Computed values

## CrPd9Ag2 (space group #123), AFM stacking of FM (110) layers
PBEsol results
density of states within about 0.4 eV of the Fermi level: 1.106 states/eV per atom
largest spin moment on one atom: 2.801 μB
energy relative to the ferromagnetic start: -57.90 meV per Cr atom

## Mg2OsGa3 (space group R-3m)
r2SCAN results
density of states within about 0.4 eV of the Fermi level: 0.367 states/eV per atom